{"compound": "GdAu2Si2 (gadolinium gold silicide)", "space_group": "I4/mmm", "system": "(100) surface plane, 8.5-Å-thick slab", "method": "HSE12s", "calculated band gap [eV]": 0.0}